Y₂W₂O₇ (C2/m, monoclinic)
functional: r2SCAN+U
ΔEf: -2.94 eV/atom

K3NaBi2 (P-3m1)
functional: optB86b-vdW
ΔEf: -0.16 eV/atom

cobalt dibromide (Pnnm, orthorhombic)
functional: r2SCAN+rVV10
ΔEf: -0.57 eV/atom
experiment: CoBr2 (CdI2 type, P-3m1): formation enthalpy = -55 kcal/mol

ZnBe2S3 (I-4)
functional: r2SCAN+rVV10
ΔEf: -1.13 eV/atom